DFT results

1. Fr2CuMoCl6 [#225]: r2SCAN+U+rVV10 ⟨q_Bader⟩(Fr) 0.88 e, ⟨q_Bader⟩(Cu) 0.77 e, ⟨q_Bader⟩(Mo) 1.70 e, ⟨q_Bader⟩(Cl) -0.71 e
2. Y2MnNi3As4 [#115]: r²SCAN ⟨q_Bader⟩(Y) 1.76 e, ⟨q_Bader⟩(Mn) 0.61 e, ⟨q_Bader⟩(Ni) -0.25 e, ⟨q_Bader⟩(As) -0.85 e
3. Y4C [#164]: r²SCAN ⟨q_Bader⟩(Y) 0.66 e, ⟨q_Bader⟩(C) -2.37 e
4. Rb3Ag2NiCl9 [P-3m1]: r2SCAN+U+rVV10 ⟨q_Bader⟩(Rb) 0.88 e, ⟨q_Bader⟩(Ag) 0.83 e, ⟨q_Bader⟩(Ni) 1.16 e, ⟨q_Bader⟩(Cl) -0.61 e
5. LiSrSeCl [#166]: r2SCAN+rVV10 ⟨q_Bader⟩(Li) 0.88 e, ⟨q_Bader⟩(Sr) 1.57 e, ⟨q_Bader⟩(Se) -1.62 e, ⟨q_Bader⟩(Cl) -0.83 e
6. BaMgO2 [#152]: r²SCAN ⟨q_Bader⟩(Ba) 1.50 e, ⟨q_Bader⟩(Mg) 1.72 e, ⟨q_Bader⟩(O) -1.61 e
7. VO2 [#12]: r2SCAN+U ⟨q_Bader⟩(V) 2.21 e, ⟨q_Bader⟩(O) -1.11 e
8. Y3Ga2Ge3 [#108]: r²SCAN ⟨q_Bader⟩(Y) 1.61 e, ⟨q_Bader⟩(Ga) -0.48 e, ⟨q_Bader⟩(Ge) -1.29 e
9. Ca2CuAuP2 [P-6m2]: r²SCAN ⟨q_Bader⟩(Ca) 1.46 e, ⟨q_Bader⟩(Cu) -0.07 e, ⟨q_Bader⟩(Au) -0.69 e, ⟨q_Bader⟩(P) -1.08 e
10. ZnMn3O10 [P1]: r2SCAN+U+rVV10 ⟨q_Bader⟩(Zn) 1.36 e, ⟨q_Bader⟩(Mn) 2.00 e, ⟨q_Bader⟩(O) -0.74 e
11. NaMgGaF6 [#163]: r²SCAN ⟨q_Bader⟩(Na) 0.92 e, ⟨q_Bader⟩(Mg) 1.79 e, ⟨q_Bader⟩(Ga) 2.19 e, ⟨q_Bader⟩(F) -0.82 e
12. Y3TaO7 [#63]: r²SCAN ⟨q_Bader⟩(Y) 2.26 e, ⟨q_Bader⟩(Ta) 3.04 e, ⟨q_Bader⟩(O) -1.40 e
13. Ca2BiScO6 [#14]: r²SCAN ⟨q_Bader⟩(Ca) 1.60 e, ⟨q_Bader⟩(Bi) 2.60 e, ⟨q_Bader⟩(Sc) 2.11 e, ⟨q_Bader⟩(O) -1.32 e
14. Mg6Bi3Sb [#36]: r2SCAN+rVV10 ⟨q_Bader⟩(Mg) 1.53 e, ⟨q_Bader⟩(Bi) -2.31 e, ⟨q_Bader⟩(Sb) -2.25 e
15. Sr3Lu2O6 [#139]: r²SCAN ⟨q_Bader⟩(Sr) 1.59 e, ⟨q_Bader⟩(Lu) 2.05 e, ⟨q_Bader⟩(O) -1.48 e
16. Ag2In3Ga9 [#71]: r²SCAN ⟨q_Bader⟩(Ag) -0.30 e, ⟨q_Bader⟩(In) 0.33 e, ⟨q_Bader⟩(Ga) -0.04 e